Formula	Symmetry	Case	Theory	Remark	Result
WTeO$_3$Se$_3$	Cmm2	2 GPa	DFT (LDA)	-	density of states within about 0.2 eV of the Fermi energy 0.636 states/eV per atom
Zr$_3$Nb$_2$C$_5$	I4/mmm	5 GPa	LAK	-	density of states within about 0.2 eV of the Fermi energy 0.258 states/eV per atom
TiMoS$_3$	P2$_1$/m	under biaxial strain of -0.75% in the (001) plane	DFT-r2SCAN	-	density of states within about 0.2 eV of the Fermi energy 0.354 states/eV per atom; strain energy per atom 1.319 meV atom⁻¹; average in-plane stress (tensile positive) -1.442 GPa
CrNbN2	P3m1	-	DFT-PBE	-	density of states within about 0.2 eV of the Fermi energy 0.523 states/eV per atom; mean magnitude of the group velocity on the Fermi surface 3.370 10⁵ m/s; DOS spin polarization near E$_F$ -5.73 %; maximum spin magnetic moment on a single atom 1.656 μB
B2 PdAl	Pm$\bar{3}$m	under biaxial strain of +1% in the (110) plane	DFT-PBE	-	density of states within about 0.2 eV of the Fermi energy 0.324 states/eV per atom; mean magnitude of the group velocity on the Fermi surface 10.35 10⁵ m/s; strain energy per atom 2.151 meV atom⁻¹; average in-plane stress (tensile positive) 2.403 GPa
Ti$_2$SiPb	P$\bar{6}$m2	under biaxial strain of -1% in the (0001) plane	DFT-PBE	-	density of states within about 0.2 eV of the Fermi energy 0.606 states/eV per atom; strain energy per atom 1.525 meV atom⁻¹; average in-plane stress (tensile positive) -1.124 GPa
ordered Sn$_{0.25}$Ge$_{0.75}$	P$\bar{4}$m2	-	PW91	-	density of states within about 0.2 eV of the Fermi energy 0.071 states/eV per atom
Bi$_2$MnFeO$_6$	P4/mmm	4 GPa	PW91	-	density of states within about 0.2 eV of the Fermi energy 0.372 states/eV per atom; DOS spin polarization near E$_F$ -43.01 %; maximum spin magnetic moment on a single atom 3.249 μB
Nb$_3$Cr$_2$N$_5$	C2/m	-	DFT-PBEsol	-	density of states within about 0.2 eV of the Fermi energy 0.463 states/eV per atom; DOS spin polarization near E$_F$ 22.52 %; maximum spin magnetic moment on a single atom 2.732 μB
W4CoAg	R-3m	on the lattice of W4CoCu	DFT (LDA)	-	density of states within about 0.2 eV of the Fermi energy 1.232 states/eV per atom; maximum spin magnetic moment on a single atom 0.000 μB
metallic silver (Ag)	Fm$\bar{3}$m	+3.6% uniaxial strain parallel to [110]	DFT-PBEsol	doubtful: the differences between the cells may be largely numerical noise or rounding	density of states within about 0.2 eV of the Fermi energy 0.281 states/eV per atom; mean magnitude of the group velocity on the Fermi surface 13.80 10⁵ m/s
WMo3Ir2Pt2	Pmm2	-	rSCAN	-	density of states within about 0.2 eV of the Fermi energy 0.493 states/eV per atom
dititanium trioxide (Ti$_2$O$_3$)	R$\bar{3}$c	keeping the V$_2$O$_3$ lattice	DFT-PBE	-	density of states within about 0.2 eV of the Fermi energy 0.509 states/eV per atom
Cu$_2$In$_3$	C2/m	-	DFT-r2SCAN	-	density of states within about 0.2 eV of the Fermi energy 0.346 states/eV per atom
BaFe2S4	I4/m	-	DFT (LDA)	doubtful: the average over energy may be far from the value at the Fermi level itself, and can even change the other way	density of states within about 0.2 eV of the Fermi energy 0.608 states/eV per atom
Pd$_2$Ge	P6$_3$/mmc	-	LAK	-	density of states within about 0.2 eV of the Fermi energy 0.457 states/eV per atom
ZrTa$_2$TiSi$_4$	Pmm2	under uniaxial strain of +1.5% in the [010] direction, other dimensions fixed	DFT-PBE	-	density of states within about 0.2 eV of the Fermi energy 0.549 states/eV per atom; strain energy per atom 2.660 meV atom⁻¹; uniaxial stress (+ tensile, − compressive) 3.523 GPa
Sn$_4$C$_3$Ge	P3m1	-	vdW-DF-cx	-	density of states within about 0.2 eV of the Fermi energy 0.216 states/eV per atom
ZrHf3N4	R-3m	-	SCAN	-	density of states within about 0.2 eV of the Fermi energy 0.296 states/eV per atom
AlBNAs	R3m	-	DFT-r2SCAN	-	density of states within about 0.2 eV of the Fermi energy 0.140 states/eV per atom
RuCo$_2$Si$_6$	P$\bar{3}$m1	under biaxial strain of -1% in the (11$\bar{2}$0) plane	optB88-vdW	-	density of states within about 0.2 eV of the Fermi energy 0.352 states/eV per atom
NiAs-type nickel monoselenide	-	under biaxial strain of -2% in the (0001) plane	DFT-PBEsol	-	density of states within about 0.2 eV of the Fermi energy 0.603 states/eV per atom; strain energy per atom 8.290 meV atom⁻¹; average in-plane stress (tensile positive) -4.419 GPa
IrNi3Si4	Pm	-	DFT-r2SCAN	-	density of states within about 0.2 eV of the Fermi energy 0.252 states/eV per atom
KLaNb$_2$O$_6$	P4/mmm	-	DFT-r2SCAN	-	density of states within about 0.2 eV of the Fermi energy 0.291 states/eV per atom
CaZrPd4P4	C2/m	-	PW91+SOC	-	density of states within about 0.2 eV of the Fermi energy 0.346 states/eV per atom
MoReS$_6$	P4/m	-	DFT-PBE	-	density of states within about 0.2 eV of the Fermi energy 0.360 states/eV per atom
NbMoCN	P3m1	-	DFT (LDA)	-	density of states within about 0.2 eV of the Fermi energy 0.298 states/eV per atom
Li$_3$AuBr$_4$	I4/mmm	-	DFT-PBE	-	density of states within about 0.2 eV of the Fermi energy 0.087 states/eV per atom
molybdenum monophosphide (MoP)	P$\bar{6}$m2	+3.6% (0001) biaxial strain, out-of-plane dimension fixed	DFT-PBE	-	density of states within about 0.2 eV of the Fermi energy 0.505 states/eV per atom; mean magnitude of the group velocity on the Fermi surface 5.057 10⁵ m/s; strain energy per atom 49.11 meV atom⁻¹; average in-plane stress (tensile positive) 14.01 GPa
IrCoNiSi$_6$	I4mm	under biaxial strain of -3% in the (001) plane	AM05	-	density of states within about 0.2 eV of the Fermi energy 0.267 states/eV per atom
CdSnSbCl	Amm2	-	DFT (LDA)	-	density of states within about 0.2 eV of the Fermi energy 0.309 states/eV per atom; mean magnitude of the group velocity on the Fermi surface 7.215 10⁵ m/s
NbMoN$_2$	P$\bar{3}$m1	under uniaxial strain of +3% in the [0001] direction, other dimensions fixed	DFT-PBEsol	-	density of states within about 0.2 eV of the Fermi energy 0.425 states/eV per atom